Calculations on one Ti atom on free-standing single-layer trigonal-prismatic (1H) MoS2 with one top-face S vacancy, at 6% biaxial tensile strain with HSE06+rVV10 on r²SCAN+rVV10 geometries (remark: not checked against measurements; leaving the opening costs more) yield an E_a for penetration of the sheet from above, from the landing site of 0.59 eV, a through-layer migration barrier for an atom landing on the lower face, relative to its landing site of 0.59 eV and an energy barrier for passing through the monolayer from its lowest-energy site of 0.59 eV.